{"compound": "oxygen solute at the Σ3[1-10](111) symmetrical tilt grain boundary in body-centered cubic tantalum", "system": "solute at its minimum-energy site, area per solute 0.76 nm²", "method": "r²SCAN", "d_min(O-Ta) at the O solute [Å]": 2.12, "Voronoi volume VV of solute O [Å^3]": 10.9}